Calculations on dizirconium carbide (Zr<sub>2</sub>C) [P-31m, no. 162] with PET-OMat-S (machine-learned potential) yield a volume of 17 Å³ per atom.